Simulation summary

| formula | symmetry | system | functional | remark | result |
|---|---|---|---|---|---|
| Ti2Mo3 | R-3m | V substituting for Mo (8-fold site), 1 in 21 | HSE | doubtful | net spin moment of the cell 3.286 μB |
| Pd4AuZn5 | P4/mmm | (110) surface, 6.1 Å film | r2SCAN+rVV10+SOC | doubtful | density of states within about 0.2 eV of the Fermi level 0.283 states/eV per atom |
| Ti2W(110) surface | No. 139 | t_film = 9.0 Å | v2-sregTM | - | density of states within about 0.2 eV of the Fermi level 1.481 states/eV per atom |
| Cu3In(0001) surface | No. 194 | t_film = 4.3 Å | HSE | - | density of states within about 0.2 eV of the Fermi level 0.160 states/eV per atom |
| Ba4Pd2TeS | Imma | - | PET-OMAD-S+D3(BJ) (machine-learned potential) | - | formation energy -1.03 eV per atom |
| ordered PtS0.5Se0.75Te0.75 | No. 6 | neutral Se antisite on the Te site (SeTe) (site 3 of 3), relative to the pure elements, supercell of 24 atoms | LDA | doubtful: it includes the strain energy of another functional's geometry | formation energy 0.04 eV |
| LiGaSi | F-43m | - | GAM | - | calculated widest gap near the Fermi level 0.596 eV; calculated gap between filled and empty levels 0.596 eV |
| ordered Cd0.8Hg0.2Se0.2Te0.8 | No. 8 | neutral Hg antisite on the Cd site (HgCd) (next to 4 Te), relative to the pure elements, supercell of 30 atoms | MACE-MPA-0 (machine-learned potential) | - | formation energy 0.61 eV |